Computed values

Ga$_2$O$_3$ in R$\bar{3}$ (wavelength: 193, thickness: 1200, diameter: 40, bias: 3, gap: HSE06, bands: semilocal) was studied in a photodiode's simulation (drift-diffusion, with HSE06's gap and AMSET on r2SCAN's bands), where its quantum efficiency at 193 nm equals 100 % and its saturation current density equals 3155.8 A/cm².